sulvanite (Cu3VS4): calculated and measured properties

Density
- calculated, r²SCAN: 3.95 g/cm³
- calculated, GGA-PBE: 3.83 g/cm³
- calculated, GGA-PBEsol: 4.044 g/cm³
- calculated, r2SCAN+rVV10: 4.04 g/cm³
- calculated, r2SCANh: 3.91 g/cm³
- measured: 3.94 g/cm³ (sulvanite, calculated from cell, X-ray)
- measured: 4 g/cm³ (sulvanite, specific gravity)
- measured: 3.92 g/cm³ (sulvanite, calculated from unit cell, X-ray)